HfF$_{4}$ (100) surface, reaction HfBr3* + F* → Hf vacancy + HfFBr3(g) at a top Hf atom (originally bonded to 6 F), 1.52 nm² cell; r2SCAN+rVV10 (remark: not checked against measurements; a state may be metastable); desorption energy of the etch product: 2.91 eV
clean (111) surface of copper, reaction C4H9S* → C4H9* + S* at a full inhibitor layer of butanethiol (bound by BuSH → C4H9S* + ½ H2; 6.1 per nm²), 1.48 nm² cell; RPBE//r2SCAN+rVV10 (remark: r2SCAN+rVV10 missed its lab check on layers' densities and losses; the products may lie far above their lowest places); reaction energy (to the adsorbed products): 1.49 eV
wurtzite aluminum nitride, pair made of a missing nitrogen atom and substitutional carbon on the nitrogen site, charge -1, spin 1/2, about Cs symmetry; DD-PBE0 on HSE06 geometries; net spin on all the Al atoms: 0.72 electrons; net spin on all the C atoms: 0.00 electrons; net spin on all the N atoms: 0.28 electrons
electron-impact production of Cl⁺ from gaseous TeCl with neutral Te and 2 free electrons in the final state; PBE0-D3(BJ)//ωB97X-D3(BJ) (remark: not checked against measurements); thermochemical threshold energy at 0 K: 15.70 eV
amorphous InGaZnO$_{4}$ generated with a cooling rate of 270 K/ps, In atom (with a share of the trapped electrons; neighbours O at 2.08, 2.10 and 2.23 Å; nearest metal Zn at 2.66 Å; 1.57 Å from the defect) at an O vacancy holding one H (charge -1; as H on metal; the missing O was bonded to 1 In and 3 Zn; nearest metals In at 1.6 Å, In at 1.8 Å, Zn at 2.0 Å, Zn at 3.6 Å and In at 3.9 Å); LAK on r2SCAN geometries (remark: such values missed their lab check, which had only other elements; a learned potential made the glass; metals trap two of the electrons, and in HSE06 such forms are almost never as stable as charge +1; includes a lasting rearrangement of the glass); quadrupole coupling C_Q of ¹¹⁵In: 334 MHz; field-gradient asymmetry η: 0.88
Σ3 (111)[1-10] symmetric tilt CSL boundary in CsCl-type RuAl with Al substituted by S, one solute atom per 0.62 nm²; r2SCAN (remark: not checked against measurements); segregation energy from a substitutional site in bulk RuAl (negative if bound) (most stable site): -0.52 eV
otherwise H-capped (0001) surface of the 4H polytype of SiC, reaction CH3* + H* → CH2* + H2(g) (elimination from an adsorbed fragment; the group's H leaves with the other site's H, and its C atom bonds to that site) at two neighbouring top atoms (Si-CH3 and Si-H), 0.98 nm² cell; RPBE//r2SCAN+rVV10 (remark: not checked against measurements); reaction energy (to the separated products): 2.26 eV; reaction energy (to the adsorbed products, before desorption): 2.30 eV; desorption energy of the gaseous product: -0.04 eV
6-atom Ni cluster on α-SiO$_{2}$(101) (cristobalite) with a surface F density of 4.9 nm⁻², lowest form found, unreacted with the surface; rev-vdW-DF2 (remark: the same calculation in r2SCAN+rVV10 missed its lab check; rests on an intact structure that is metastable against reacting with the surface; the program warned about an electronic state); binding energy per atom against free atoms (positive if bound): 2.65 eV
α-Ga2O3 (R-3c), As on O's site, charge -1; r2SCAN; distance from As to Ga (the 2 nearest Ga): 2.20 Å; stretching force constant between As and Ga (the 2 nearest Ga): 16.5 eV/Å²; distance from As to Ga (the 3rd to 4th nearest Ga): 2.26 Å; stretching force constant between As and Ga (the 3rd to 4th nearest Ga): 13.1 eV/Å²
CHCCHCO on the (111) surface of rhodium; optB88-vdW//rev-vdW-DF2 (remark: the same calculation in rev-vdW-DF2 missed its lab check); adsorption energy (negative if bound): -3.90 eV; formation energy (against CH4(g), H2O(g) and H2(g)): 4.53 eV
α-aluminum oxide (R-3c), interstitial gallium diffusion, path: the lowest for long-range travel, charge +3; PBEsol (remark: a rival form or path lies close; not checked against measurements); lowest principal value of the saddle's elastic dipole less the ground state's orientation average (positive if it expands the crystal): -5.5 eV; middle principal value of the saddle's elastic dipole less the ground state's orientation average (positive if it expands the crystal): 6.5 eV; highest principal value of the saddle's elastic dipole less the ground state's orientation average (positive if it expands the crystal): 27.8 eV
clean (0001) surface of ruthenium, inhibitor layer of butylphosphonic acid (bound by BuPO3H2 → PC4H10O3* + ½ H2), 1.57 nm² cell; RPBE//r2SCAN+rVV10 (remark: r2SCAN+rVV10 missed its lab check on layers' densities and losses); saturation coverage (until sites run out or further molecules gain over 1.7 eV less than the first): 4.4 molecules per nm²
HBr/α-MoO$_{3}$(010) (clean surface), coverage 0.77 per nm², intact; r2SCAN+rVV10; net Bader charge on the adsorbate: 0.04 e; vacuum level shift on adsorption: -0.08 eV
pristine molybdenum (110) substrate, C atom (in CH3O; bonded to 3 H and O) of reacted Si(nPr)(OMe)3 (split into C5H13O2Si (on Mo) and CH3O (on Mo)), coverage 0.65 per nm²; RPBE ΔSCF on r2SCAN+rVV10 geometries (remark: its lab check passed, but had no case like this; other products may be lower); core-level C 1s binding energy (from the Fermi level, calibrated to one measured line): 286.10 eV
β-MoB (Cmcm); PBEsol (remark: not checked against measurements); Fermi surface area summed over both spins: 43.1 Å⁻²; mean Fermi velocity: 6.77 ×10⁵ m/s; density of states at the Fermi level: 0.447 states/(eV atom)
O interstitial in 1:4:1 (In:Ga:Zn) amorphous In-Ga-Zn oxide, at a site where it rests at charge 0 as a peroxide ion, with O bonded to Ga at 1.84 Å, Zn at 2.04 Å, and O bonded to In at 2.22 Å, Ga at 2.28 Å; DD-PBE0 (remark: a learned potential made the glass; not checked against measurements, and a related check on crystals missed; a single hole may be bound too weakly; one site in one model; includes a lasting rearrangement of the glass; a lower form of another sort isn't counted); effective correlation energy U: -1.24 eV